Relaxed structures from a DFT study of these cases:
- the reaction Ga(dmae)* + F* + Hdmae(g) → Ga(dmae)2* + HF(g) (dmae = 2-dimethylaminoethoxide) at a top Ga atom (originally bonded to 5 F) on GaF3(01-12) at its fivefold site
- the reaction Ga(dmae)2* + F* → Ga vacancy + GaF(dmae)2(g) (dmae = 2-dimethylaminoethoxide) at a top Ga atom (originally bonded to 5 F) on GaF3(01-12) at its fivefold site
- the reaction Ga* + 3 F* → Ga vacancy + GaF3(g) at a top Ga atom (originally bonded to 5 F) on GaF3(01-12) at its fivefold site
- the reaction Ga* + 3 F* + 2 Hdmae(g) → Ga vacancy + GaF(dmae)2(g) + 2 HF(g) (dmae = 2-dimethylaminoethoxide) at a top Ga atom (originally bonded to 5 F) on GaF3(01-12) at its fivefold site
- the vacancy left by removing a top Ga atom (originally bonded to 5 F) and 3 F on GaF3(01-12) at its fivefold site
- the etch reaction GaF3(s) + 2 Hdmae(g) → GaF(dmae)2(g) + 2 HF(g) (dmae = 2-dimethylaminoethoxide) of bulk GaF3 (R-3c)
- a top Ga atom (originally bonded to 5 F) carrying 1 dmae (the surface has 1 F fewer; dmae = 2-dimethylaminoethoxide) on GaF3(01-12) at its fivefold site
- a top Ga atom (originally bonded to 5 F) carrying 2 dmae (the surface has 2 F fewer; dmae = 2-dimethylaminoethoxide) on GaF3(01-12) at its fivefold site

They can include metastable forms and reference structures, such as a clean host or a free molecule. Learned potentials proposed many of the starting structures, and made any amorphous part.

A slab (C8F142Ga48H20N2O2), relaxed in r2SCAN+rVV10 with the first 56 atoms held:
222
Lattice="14.2072 0 0 0.9766 14.1736 0 0 0 30" pbc="T T F"
F 6.819 0.623 6
F 13.922 0.623 6
F 3.511 4.167 6.001
F 10.614 4.166 6
F 7.306 7.71 6
F 14.411 7.71 6
F 3.999 11.253 6
F 11.103 11.253 6
F 2.131 0.551 7.268
F 9.235 0.551 7.268
F 4.355 1.89 7.332
F 11.459 1.89 7.331
F 5.927 4.095 7.269
F 13.031 4.095 7.268
F 1.047 5.433 7.332
F 8.151 5.433 7.331
F 2.62 7.638 7.269
F 9.723 7.638 7.268
F 4.843 8.977 7.332
F 11.947 8.977 7.331
F 6.415 11.182 7.269
F 13.519 11.181 7.269
F 1.536 12.52 7.332
F 8.639 12.52 7.331
Ga 0.254 0.226 7.605
Ga 7.357 0.226 7.605
Ga 4.05 3.77 7.606
Ga 11.153 3.77 7.605
Ga 0.742 7.313 7.606
Ga 7.846 7.313 7.605
Ga 4.538 10.857 7.606
Ga 11.642 10.857 7.605
Ga 3.792 0.278 8.02
Ga 10.896 0.278 8.02
Ga 0.484 3.821 8.02
Ga 7.588 3.821 8.02
Ga 4.28 7.365 8.02
Ga 11.384 7.365 8.02
Ga 0.973 10.908 8.02
Ga 8.076 10.908 8.02
F 7.137 2.047 8.249
F 14.241 2.047 8.249
F 2.252 3.317 8.225
F 9.355 3.317 8.225
F 3.829 5.591 8.25
F 10.933 5.591 8.249
F 6.048 6.86 8.226
F 13.151 6.86 8.225
F 7.626 9.134 8.249
F 14.729 9.134 8.25
F 2.74 10.403 8.226
F 9.844 10.403 8.225
F 4.318 12.678 8.249
F 11.421 12.678 8.249
F 6.536 13.947 8.225
F 13.639 13.947 8.225
F 11.687 3.44 9.453
F 4.54 3.474 9.523
F 1.225 7.007 9.48
F 8.327 7.024 9.53
F 12.165 10.518 9.454
F 5.052 10.575 9.461
F 1.762 14.069 9.452
F 8.859 14.073 9.462
F 3.425 0.891 9.716
F 10.514 0.892 9.705
F 7.219 4.402 9.719
F 14.335 4.444 9.697
F 3.921 7.925 9.702
F 11.026 7.954 9.723
F 7.724 11.512 9.704
F 14.772 11.528 9.691
F 12.867 0.898 10.835
F 1.022 2.241 10.816
F 10.048 11.5 10.826
F 2.926 11.572 10.841
F 5.77 0.893 10.871
F 8.137 2.224 10.869
F 9.576 4.416 10.856
F 4.826 5.751 10.95
F 11.944 5.786 10.874
F 13.353 7.989 10.901
F 1.459 9.33 10.895
F 5.29 12.898 10.873
F 12.386 12.877 10.857
F 2.507 4.435 10.983
F 6.27 7.967 11.021
F 8.603 9.298 10.96
Ga 0.469 0.474 11.19
Ga 7.572 0.457 11.211
Ga 11.381 4.012 11.194
Ga 4.728 11.123 11.24
Ga 11.842 11.09 11.19
Ga 4.301 4.002 11.339
Ga 0.938 7.547 11.264
Ga 0.724 4.007 11.437
Ga 8.077 7.529 11.351
Ga 1.187 11.123 11.433
Ga 4.025 0.476 11.489
Ga 11.131 0.477 11.463
Ga 7.838 3.991 11.48
Ga 4.482 7.555 11.473
Ga 11.63 7.554 11.506
Ga 8.306 11.094 11.473
F 4.122 9.396 11.649
F 2.678 7.059 11.749
F 2.209 0.081 11.844
F 9.327 0.055 11.83
F 10.847 2.306 11.846
F 13.122 3.562 11.789
F 14.595 5.807 11.828
F 6.501 10.712 11.764
F 13.577 10.699 11.808
F 8.029 12.931 11.836
F 15.088 12.96 11.806
F 3.744 2.295 11.91
F 6.048 3.546 11.869
F 7.539 5.795 11.873
F 9.859 7.092 11.862
F 11.327 9.385 11.867
F 0.091 1.126 12.954
F 7.202 1.081 12.99
F 11.022 4.68 12.957
F 4.418 11.76 13.006
F 11.446 11.755 12.952
F 0.596 8.062 13.068
F 11.68 0.126 13.223
F 1.283 3.569 13.16
F 8.336 3.595 13.244
F 4.872 7.106 13.22
F 7.878 8.037 13.195
F 1.683 10.824 13.172
F 8.877 10.782 13.213
F 4.572 0.15 13.26
F 4.104 4.545 13.276
F 12.199 7.226 13.292
F 5.418 9.574 13.733
F 2.97 8.612 13.831
F 13.434 4.64 14.251
F 1.667 5.908 14.332
F 9.603 1.01 14.448
F 12.095 2.431 14.436
F 13.826 11.704 14.352
F 1.999 13.102 14.444
F 2.488 1.007 14.53
F 8.614 5.863 14.453
F 6.789 11.669 14.462
F 9.184 13.045 14.464
Ga 0.668 0.716 14.633
Ga 11.672 4.23 14.595
F 12.476 9.546 14.575
Ga 12.044 11.367 14.615
Ga 7.79 0.648 14.659
Ga 1.507 7.775 14.7
Ga 5.01 11.162 14.717
F 4.881 2.354 14.778
F 6.331 4.579 14.806
F 10.217 7.995 14.843
Ga 4.639 8.25 14.792
Ga 0.96 4.219 14.918
Ga 4.536 4.149 15.048
Ga 8.248 7.653 15.019
Ga 1.409 11.351 15.01
Ga 4.28 0.522 15.134
Ga 11.407 0.695 15.064
Ga 8.209 4.143 15.106
Ga 8.546 11.288 15.067
F 10.072 3.67 15.237
F 6.242 7.437 15.25
Ga 12.082 7.736 15.155
F 3.212 10.956 15.229
F 2.731 3.723 15.337
F 10.437 10.857 15.347
F 6.164 0.168 15.403
F 13.247 0.238 15.371
F 7.638 2.302 15.442
F 0.475 2.385 15.373
F 1.103 9.505 15.383
F 8.07 9.499 15.364
F 4.822 12.876 15.431
F 11.911 13.011 15.446
F 11.596 5.839 15.53
O 14.003 7.359 15.593
O 3.269 7.413 15.815
F 5.085 9.732 16.037
F 0.511 4.656 16.58
F 0.933 11.813 16.643
F 11.08 1.267 16.68
F 8.278 7.206 16.724
F 8.361 11.848 16.719
F 3.877 0.89 16.805
F 8.297 4.385 16.844
H 13.352 9.891 16.919
N 4.516 4.782 17.032
H 6.087 6.239 16.954
C 14.25 7.41 17.014
H 2.442 5.22 17.107
C 3.474 7.114 17.195
N 11.985 8.256 17.164
H 11.631 10.331 17.173
H 0.671 6.567 17.291
H 14.748 8.353 17.257
H 5.149 2.79 17.425
H 9.947 8.76 17.361
C 12.431 9.648 17.447
H 3.396 3.028 17.512
H 6.572 4.645 17.497
C 5.78 5.381 17.538
C 3.37 5.637 17.491
H 4.435 7.524 17.51
H 10.304 7.049 17.601
C 4.36 3.47 17.739
H 12.532 6.296 17.658
C 12.948 7.298 17.756
H 2.712 7.623 17.79
C 10.657 8.059 17.788
H 12.608 9.749 18.521
H 3.348 5.529 18.582
H 5.617 5.673 18.579
H 4.452 3.649 18.812
H 13.086 7.524 18.818
H 10.743 8.237 18.863

A slab (C8F142Ga48H20N2O2), relaxed in r2SCAN+rVV10 with the first 56 atoms held:
222
Lattice="14.2072 0 0 0.9766 14.1736 0 0 0 30" pbc="T T F"
F 6.819 0.623 6
F 13.922 0.623 6
F 3.511 4.167 6.001
F 10.614 4.166 6
F 7.306 7.71 6
F 14.411 7.71 6
F 3.999 11.253 6
F 11.103 11.253 6
F 2.131 0.551 7.268
F 9.235 0.551 7.268
F 4.355 1.89 7.332
F 11.459 1.89 7.331
F 5.927 4.095 7.269
F 13.031 4.095 7.268
F 1.047 5.433 7.332
F 8.151 5.433 7.331
F 2.62 7.638 7.269
F 9.723 7.638 7.268
F 4.843 8.977 7.332
F 11.947 8.977 7.331
F 6.415 11.182 7.269
F 13.519 11.181 7.269
F 1.536 12.52 7.332
F 8.639 12.52 7.331
Ga 0.254 0.226 7.605
Ga 7.357 0.226 7.605
Ga 4.05 3.77 7.606
Ga 11.153 3.77 7.605
Ga 0.742 7.313 7.606
Ga 7.846 7.313 7.605
Ga 4.538 10.857 7.606
Ga 11.642 10.857 7.605
Ga 3.792 0.278 8.02
Ga 10.896 0.278 8.02
Ga 0.484 3.821 8.02
Ga 7.588 3.821 8.02
Ga 4.28 7.365 8.02
Ga 11.384 7.365 8.02
Ga 0.973 10.908 8.02
Ga 8.076 10.908 8.02
F 7.137 2.047 8.249
F 14.241 2.047 8.249
F 2.252 3.317 8.225
F 9.355 3.317 8.225
F 3.829 5.591 8.25
F 10.933 5.591 8.249
F 6.048 6.86 8.226
F 13.151 6.86 8.225
F 7.626 9.134 8.249
F 14.729 9.134 8.25
F 2.74 10.403 8.226
F 9.844 10.403 8.225
F 4.318 12.678 8.249
F 11.421 12.678 8.249
F 6.536 13.947 8.225
F 13.639 13.947 8.225
F 11.695 3.448 9.455
F 4.51 3.476 9.534
F 1.274 6.979 9.458
F 8.357 7.019 9.507
F 12.176 10.523 9.451
F 5.02 10.562 9.508
F 1.749 14.078 9.46
F 8.862 14.075 9.455
F 3.406 0.864 9.713
F 10.516 0.897 9.702
F 7.21 4.424 9.703
F 14.335 4.447 9.706
F 3.853 7.996 9.67
F 11.038 7.956 9.725
F 7.7 11.502 9.705
F 14.811 11.53 9.701
F 5.759 0.89 10.835
F 12.862 0.901 10.846
F 8.134 2.238 10.845
F 9.574 4.437 10.829
F 4.772 5.751 10.839
F 10.056 11.513 10.814
F 1.003 2.255 10.852
F 11.949 5.799 10.89
F 6.284 7.966 10.881
F 13.371 7.984 10.858
F 1.494 9.336 10.852
F 8.63 9.309 10.921
F 2.956 11.526 10.916
F 5.284 12.858 10.941
F 12.396 12.887 10.852
F 2.479 4.457 11.001
Ga 0.462 0.477 11.204
Ga 7.559 0.473 11.201
Ga 11.369 4.026 11.189
Ga 0.966 7.56 11.194
Ga 11.849 11.106 11.185
Ga 8.091 7.55 11.316
Ga 4.753 11.082 11.325
Ga 4.278 4.003 11.379
Ga 4.514 7.54 11.351
Ga 4.019 0.468 11.474
Ga 11.12 0.485 11.466
Ga 0.71 4.026 11.461
Ga 7.833 4.007 11.456
Ga 11.646 7.57 11.517
Ga 1.201 11.12 11.46
Ga 8.308 11.102 11.466
F 2.198 0.064 11.833
F 9.315 0.07 11.823
F 10.839 2.32 11.834
F 6.05 3.563 11.842
F 13.107 3.612 11.822
F 7.534 5.821 11.835
F 0.415 5.861 11.837
F 2.704 7.158 11.834
F 4.199 9.324 11.81
F 6.521 10.626 11.804
F 13.595 10.688 11.793
F 0.891 12.95 11.829
F 8.01 12.941 11.805
F 3.714 2.279 11.879
F 9.866 7.116 11.864
F 11.352 9.4 11.867
F 11.478 11.762 12.945
F 7.189 1.135 12.963
F 14.269 1.125 12.966
F 10.993 4.691 12.954
F 5.081 6.983 13.035
F 0.579 8.216 12.965
F 7.812 8.085 13.135
F 4.45 11.579 13.121
F 11.649 0.135 13.228
F 4.591 0.159 13.217
F 1.189 3.639 13.216
F 8.374 3.638 13.208
F 4.077 4.53 13.232
F 1.71 10.77 13.203
F 8.893 10.807 13.184
F 12.244 7.299 13.303
F 5.16 9.351 14.258
F 6.756 11.704 14.337
F 13.827 11.709 14.315
F 2.442 1.08 14.405
F 12.011 2.448 14.404
F 8.643 5.941 14.374
F 1.515 5.986 14.41
F 9.12 13.118 14.373
F 9.58 1.031 14.472
F 13.363 4.635 14.458
F 1.994 13.105 14.503
Ga 0.657 0.734 14.645
Ga 7.749 0.71 14.647
Ga 11.575 4.23 14.607
Ga 1.084 7.78 14.641
F 10.201 8.182 14.56
Ga 12.041 11.413 14.633
F 4.849 2.391 14.661
F 6.31 4.582 14.658
Ga 4.785 7.634 14.706
F 2.927 8.129 14.666
F 12.446 9.598 14.836
Ga 5.014 11.199 14.946
Ga 0.942 4.222 15.021
Ga 8.145 4.245 15.042
Ga 8.345 7.748 14.953
Ga 1.408 11.347 15.041
Ga 8.473 11.376 15.027
Ga 4.238 0.615 15.055
Ga 11.381 0.718 15.073
Ga 4.529 4.193 15.151
Ga 11.888 7.753 15.213
F 2.714 3.743 15.303
F 9.985 3.722 15.326
F 8.061 9.574 15.32
F 10.386 10.979 15.28
F 4.701 13.013 15.318
F 6.126 0.257 15.409
F 13.228 0.27 15.365
F 0.453 2.395 15.443
F 7.655 2.38 15.415
F 11.389 5.893 15.431
F 6.49 7.412 15.378
F 0.94 9.492 15.354
F 3.172 10.865 15.353
F 11.928 13.047 15.478
O 4.237 6.107 15.617
O 13.764 7.348 15.639
F 5.516 10.566 16.512
F 8.761 7.374 16.636
F 3.747 1.003 16.707
F 11.091 1.334 16.684
F 8.026 4.685 16.746
F 0.647 4.773 16.681
F 0.839 11.778 16.65
F 8.361 12.008 16.657
C 4.268 6.374 17.042
C 14.051 7.493 17.058
H 4.672 7.374 17.238
H 0.867 7.853 17.2
H 13.317 9.494 17.245
H 11.159 10.175 17.211
N 4.726 3.997 17.261
N 11.712 8.13 17.257
H 9.798 9.032 17.338
H 5.422 2.014 17.438
H 6.71 3.264 17.371
H 6.195 5.496 17.369
H 3.24 6.338 17.414
H 13.974 6.507 17.508
H 2.652 4.373 17.642
C 13.099 8.501 17.639
H 3.133 2.673 17.652
C 5.728 3.007 17.746
C 5.162 5.351 17.688
H 10.283 6.65 17.732
C 10.813 9.248 17.654
H 11.964 6.084 17.802
C 3.432 3.677 17.93
C 11.296 6.912 18.018
H 13.182 8.53 18.73
H 10.848 9.343 18.742
H 5.744 3.053 18.839
H 5.111 5.422 18.78
H 3.594 3.729 19.011
H 11.343 7.149 19.084

A slab (C8F142Ga48H20N2O2), relaxed in r2SCAN+rVV10 with the first 56 atoms held:
222
Lattice="14.2072 0 0 0.9766 14.1736 0 0 0 30" pbc="T T F"
F 6.819 0.623 6
F 13.922 0.623 6
F 3.511 4.167 6.001
F 10.614 4.166 6
F 7.306 7.71 6
F 14.411 7.71 6
F 3.999 11.253 6
F 11.103 11.253 6
F 2.131 0.551 7.268
F 9.235 0.551 7.268
F 4.355 1.89 7.332
F 11.459 1.89 7.331
F 5.927 4.095 7.269
F 13.031 4.095 7.268
F 1.047 5.433 7.332
F 8.151 5.433 7.331
F 2.62 7.638 7.269
F 9.723 7.638 7.268
F 4.843 8.977 7.332
F 11.947 8.977 7.331
F 6.415 11.182 7.269
F 13.519 11.181 7.269
F 1.536 12.52 7.332
F 8.639 12.52 7.331
Ga 0.254 0.226 7.605
Ga 7.357 0.226 7.605
Ga 4.05 3.77 7.606
Ga 11.153 3.77 7.605
Ga 0.742 7.313 7.606
Ga 7.846 7.313 7.605
Ga 4.538 10.857 7.606
Ga 11.642 10.857 7.605
Ga 3.792 0.278 8.02
Ga 10.896 0.278 8.02
Ga 0.484 3.821 8.02
Ga 7.588 3.821 8.02
Ga 4.28 7.365 8.02
Ga 11.384 7.365 8.02
Ga 0.973 10.908 8.02
Ga 8.076 10.908 8.02
F 7.137 2.047 8.249
F 14.241 2.047 8.249
F 2.252 3.317 8.225
F 9.355 3.317 8.225
F 3.829 5.591 8.25
F 10.933 5.591 8.249
F 6.048 6.86 8.226
F 13.151 6.86 8.225
F 7.626 9.134 8.249
F 14.729 9.134 8.25
F 2.74 10.403 8.226
F 9.844 10.403 8.225
F 4.318 12.678 8.249
F 11.421 12.678 8.249
F 6.536 13.947 8.225
F 13.639 13.947 8.225
F 8.879 14.074 9.45
F 4.557 3.455 9.467
F 11.663 3.453 9.474
F 1.229 7.022 9.486
F 8.33 7.03 9.531
F 12.183 10.522 9.454
F 5.034 10.554 9.486
F 1.757 14.063 9.451
F 3.371 0.895 9.676
F 10.528 0.893 9.709
F 7.235 4.415 9.714
F 14.288 4.428 9.691
F 3.949 7.933 9.728
F 11.03 7.948 9.728
F 7.717 11.497 9.71
F 14.812 11.52 9.708
F 5.781 0.893 10.829
F 12.875 0.909 10.845
F 1 2.248 10.817
F 10.071 11.51 10.821
F 5.288 12.855 10.801
F 12.418 12.885 10.849
F 8.139 2.239 10.886
F 2.455 4.447 10.89
F 9.558 4.418 10.909
F 4.798 5.764 10.936
F 11.917 5.786 10.914
F 13.35 8.002 10.909
F 1.488 9.342 10.917
F 8.621 9.302 10.948
F 2.96 11.554 10.91
F 6.27 7.966 11.016
Ga 0.472 0.474 11.184
Ga 7.591 0.458 11.193
Ga 4.252 4.002 11.235
Ga 11.366 4.014 11.226
Ga 11.865 11.1 11.189
Ga 0.938 7.564 11.273
Ga 4.765 11.099 11.288
Ga 4.023 0.446 11.382
Ga 0.7 4.019 11.435
Ga 8.069 7.545 11.352
Ga 11.145 0.476 11.473
Ga 7.809 4.007 11.498
Ga 4.492 7.554 11.534
Ga 11.624 7.566 11.52
Ga 1.213 11.126 11.469
Ga 8.326 11.093 11.474
F 3.667 2.263 11.742
F 9.347 0.05 11.824
F 2.212 0.06 11.815
F 6.007 3.567 11.783
F 13.107 3.579 11.829
F 14.561 5.824 11.782
F 2.671 7.09 11.793
F 4.197 9.394 11.807
F 6.529 10.665 11.815
F 13.605 10.71 11.831
F 8.036 12.933 11.798
F 0.892 12.964 11.827
F 10.844 2.303 11.863
F 7.522 5.815 11.871
F 9.847 7.115 11.881
F 11.339 9.402 11.867
F 11.515 11.792 12.944
F 0.118 1.142 12.955
F 7.268 1.067 12.97
F 10.966 4.656 13.012
F 3.964 4.462 13.093
F 0.596 8.131 13.07
F 4.501 11.725 13.082
F 5.566 14.095 13.072
F 11.703 0.162 13.241
F 1.261 3.566 13.17
F 7.837 8.083 13.195
F 8.945 10.794 13.192
F 1.743 10.864 13.224
F 8.168 3.654 13.317
F 4.869 7.184 13.288
F 12.188 7.221 13.303
F 5.122 2.172 13.761
F 2.956 8.632 14.025
F 1.403 5.905 14.13
F 6.903 11.909 14.22
F 2.594 1.173 14.407
F 13.348 4.573 14.383
F 5.343 9.612 14.39
F 9.286 13.111 14.39
F 9.664 1.111 14.494
F 8.396 5.894 14.482
F 12.492 9.546 14.503
F 13.895 11.683 14.471
F 2.113 13.159 14.493
Ga 7.879 0.689 14.644
Ga 0.754 0.759 14.609
F 11.979 2.48 14.563
Ga 12.088 11.368 14.608
Ga 4.46 3.61 14.67
Ga 11.545 4.274 14.688
Ga 1.444 7.723 14.715
Ga 4.452 0.683 14.793
F 10.177 8.021 14.8
Ga 0.947 4.271 14.925
Ga 5.165 11.452 14.854
F 5.985 4.504 14.968
Ga 8.168 7.723 15.023
Ga 8.546 11.372 15.018
Ga 11.451 0.688 15.108
Ga 4.505 8.117 15.1
Ga 1.533 11.346 15.061
Ga 8.008 4.215 15.202
Ga 12.028 7.79 15.155
F 6.2 0.224 15.336
F 13.318 0.305 15.349
F 6.215 7.387 15.34
F 8.034 9.594 15.343
F 10.462 10.866 15.295
F 3.368 11.043 15.339
F 7.608 2.323 15.449
F 0.619 2.406 15.409
F 9.912 3.845 15.399
F 2.84 4.027 15.36
F 11.948 13.016 15.436
F 4.773 13.296 15.444
F 1.167 9.514 15.465
F 11.541 5.908 15.577
O 13.953 7.394 15.623
O 3.107 6.943 15.659
F 4.403 2.152 15.998
F 5.884 11.169 16.447
F 0.642 4.713 16.608
F 8.531 12.032 16.64
F 8.369 7.312 16.722
F 1.118 11.866 16.695
F 11.129 1.167 16.758
H 4.387 5.809 16.8
H 13.418 9.952 16.797
F 7.755 4.528 16.897
C 3.438 6.35 16.917
C 14.19 7.449 17.047
N 11.969 8.409 17.147
H 11.732 10.5 17.109
H 2.667 5.641 17.216
H 0.573 6.582 17.34
H 14.729 8.371 17.28
H 9.962 9.026 17.331
N 4.407 8.571 17.358
H 6.413 9.219 17.438
C 12.506 9.78 17.366
H 2.807 9.964 17.464
H 4.429 10.672 17.635
H 12.408 6.439 17.704
H 10.242 7.325 17.696
H 6.201 7.478 17.69
C 12.877 7.42 17.776
C 10.645 8.326 17.802
C 3.572 7.469 17.911
C 5.788 8.46 17.9
C 3.802 9.827 17.882
H 2.578 7.872 18.103
H 12.732 9.905 18.429
H 13.018 7.669 18.832
H 3.988 7.127 18.863
H 10.762 8.58 18.859
H 5.755 8.625 18.982
H 3.723 9.736 18.971

A slab (C8F142Ga48H20N2O2), relaxed in r2SCAN+rVV10 with the first 56 atoms held:
222
Lattice="14.2072 0 0 0.9766 14.1736 0 0 0 30" pbc="T T F"
F 6.819 0.623 6
F 13.922 0.623 6
F 3.511 4.167 6.001
F 10.614 4.166 6
F 7.306 7.71 6
F 14.411 7.71 6
F 3.999 11.253 6
F 11.103 11.253 6
F 2.131 0.551 7.268
F 9.235 0.551 7.268
F 4.355 1.89 7.332
F 11.459 1.89 7.331
F 5.927 4.095 7.269
F 13.031 4.095 7.268
F 1.047 5.433 7.332
F 8.151 5.433 7.331
F 2.62 7.638 7.269
F 9.723 7.638 7.268
F 4.843 8.977 7.332
F 11.947 8.977 7.331
F 6.415 11.182 7.269
F 13.519 11.181 7.269
F 1.536 12.52 7.332
F 8.639 12.52 7.331
Ga 0.254 0.226 7.605
Ga 7.357 0.226 7.605
Ga 4.05 3.77 7.606
Ga 11.153 3.77 7.605
Ga 0.742 7.313 7.606
Ga 7.846 7.313 7.605
Ga 4.538 10.857 7.606
Ga 11.642 10.857 7.605
Ga 3.792 0.278 8.02
Ga 10.896 0.278 8.02
Ga 0.484 3.821 8.02
Ga 7.588 3.821 8.02
Ga 4.28 7.365 8.02
Ga 11.384 7.365 8.02
Ga 0.973 10.908 8.02
Ga 8.076 10.908 8.02
F 7.137 2.047 8.249
F 14.241 2.047 8.249
F 2.252 3.317 8.225
F 9.355 3.317 8.225
F 3.829 5.591 8.25
F 10.933 5.591 8.249
F 6.048 6.86 8.226
F 13.151 6.86 8.225
F 7.626 9.134 8.249
F 14.729 9.134 8.25
F 2.74 10.403 8.226
F 9.844 10.403 8.225
F 4.318 12.678 8.249
F 11.421 12.678 8.249
F 6.536 13.947 8.225
F 13.639 13.947 8.225
F 12.181 10.526 9.448
F 4.509 3.475 9.533
F 11.688 3.455 9.461
F 1.272 6.982 9.46
F 8.357 7.017 9.504
F 5.022 10.561 9.508
F 1.751 14.077 9.459
F 8.862 14.071 9.455
F 3.406 0.862 9.713
F 10.515 0.904 9.7
F 7.212 4.418 9.705
F 14.332 4.45 9.704
F 3.85 7.996 9.67
F 11.036 7.959 9.722
F 7.701 11.498 9.708
F 14.811 11.531 9.701
F 5.761 0.881 10.837
F 12.865 0.908 10.839
F 8.133 2.232 10.847
F 1.005 2.259 10.849
F 9.573 4.439 10.844
F 4.768 5.749 10.837
F 10.055 11.513 10.805
F 12.4 12.896 10.843
F 11.945 5.8 10.888
F 6.281 7.965 10.878
F 13.371 7.989 10.861
F 1.488 9.339 10.861
F 8.63 9.305 10.923
F 2.959 11.527 10.92
F 5.287 12.856 10.939
F 2.476 4.457 10.999
Ga 0.463 0.482 11.201
Ga 7.562 0.466 11.202
Ga 11.368 4.031 11.203
Ga 0.963 7.561 11.198
Ga 11.849 11.114 11.178
Ga 4.511 7.538 11.35
Ga 8.086 7.545 11.313
Ga 4.758 11.079 11.325
Ga 4.276 4 11.379
Ga 4.019 0.464 11.475
Ga 11.122 0.493 11.461
Ga 0.708 4.029 11.459
Ga 7.831 4.001 11.46
Ga 11.641 7.573 11.511
Ga 1.201 11.126 11.46
Ga 8.315 11.095 11.471
F 2.197 0.064 11.833
F 9.32 0.067 11.819
F 10.84 2.326 11.84
F 6.047 3.558 11.841
F 13.108 3.615 11.826
F 7.524 5.817 11.827
F 0.416 5.863 11.841
F 2.702 7.16 11.837
F 4.199 9.324 11.807
F 11.346 9.406 11.849
F 6.528 10.624 11.809
F 13.592 10.706 11.802
F 8.02 12.931 11.814
F 15.098 12.956 11.828
F 3.713 2.275 11.878
F 9.86 7.117 11.859
F 11.467 11.801 12.925
F 7.188 1.112 12.967
F 14.271 1.134 12.962
F 10.999 4.704 12.976
F 5.073 6.976 13.034
F 0.58 8.206 12.978
F 7.803 8.084 13.13
F 4.471 11.577 13.122
F 4.587 0.153 13.218
F 11.667 0.17 13.224
F 1.183 3.649 13.217
F 8.373 3.613 13.207
F 4.065 4.522 13.229
F 1.712 10.778 13.202
F 8.916 10.797 13.192
F 12.233 7.264 13.285
F 5.163 9.343 14.246
F 8.625 5.914 14.314
F 9.583 1.047 14.438
F 2.442 1.078 14.418
F 6.787 11.681 14.354
F 13.844 11.736 14.356
F 9.15 13.097 14.411
F 11.992 2.507 14.478
F 13.361 4.681 14.458
F 1.51 5.991 14.458
F 10.193 8.187 14.54
F 12.468 9.59 14.491
F 2.005 13.115 14.487
Ga 0.654 0.738 14.639
Ga 7.761 0.696 14.649
F 6.295 4.569 14.632
Ga 12.05 11.417 14.596
F 4.843 2.381 14.667
Ga 11.57 4.314 14.653
Ga 4.784 7.628 14.706
Ga 1.087 7.79 14.658
F 2.926 8.135 14.681
Ga 8.345 7.713 14.936
Ga 5.037 11.184 14.944
Ga 0.929 4.217 15.022
Ga 8.13 4.24 15.034
Ga 8.506 11.34 15.037
Ga 1.439 11.365 15.037
Ga 4.243 0.603 15.058
Ga 11.373 0.741 15.068
Ga 4.523 4.185 15.15
Ga 11.907 7.863 15.161
F 2.704 3.743 15.304
F 0.943 9.516 15.346
F 8.088 9.539 15.342
F 3.193 10.857 15.341
F 10.437 10.905 15.307
F 4.719 12.996 15.317
F 6.134 0.24 15.405
F 13.22 0.281 15.36
F 0.442 2.394 15.433
F 7.66 2.366 15.412
F 9.985 3.791 15.363
F 6.482 7.409 15.376
F 11.906 13.051 15.435
F 11.418 5.988 15.505
O 4.231 6.098 15.611
O 13.751 7.389 15.65
F 5.531 10.54 16.509
F 8.757 7.217 16.575
F 3.752 0.98 16.714
F 11.034 1.271 16.698
F 7.961 4.648 16.737
F 0.613 4.706 16.699
H 13.43 9.983 16.697
F 0.912 11.797 16.662
F 8.417 11.945 16.679
C 4.244 6.362 17.037
C 14.018 7.442 17.081
H 11.818 10.681 17.085
H 4.636 7.365 17.238
N 11.866 8.576 17.16
N 4.712 3.987 17.262
H 14.635 8.319 17.291
C 12.541 9.899 17.313
H 6.693 3.248 17.372
H 6.173 5.494 17.374
H 3.212 6.316 17.397
H 14.538 6.527 17.359
H 9.907 9.348 17.39
H 5.401 2.004 17.456
H 3.122 2.657 17.645
H 2.635 4.356 17.645
C 5.139 5.344 17.69
C 5.713 2.998 17.753
H 12.158 6.589 17.752
C 12.703 7.532 17.804
C 3.417 3.661 17.928
C 10.582 8.67 17.905
H 10.119 7.694 17.966
H 12.834 10.026 18.358
H 5.732 3.055 18.845
H 5.083 5.417 18.78
H 12.868 7.786 18.856
H 10.803 9.06 18.902
H 3.58 3.706 19.009
